Calculated properties

| Compound | Space group | Functional | Remark | Energy of mixing ΔE_mix (reference states: LaInO3 and BiInO3, both in space group Pnma) [meV atom⁻¹] |
|---|---|---|---|---|
| La3BiIn4O12 | Pm | AM05 | doubtful: it includes the strain energy of another functional's geometry | 1.682 |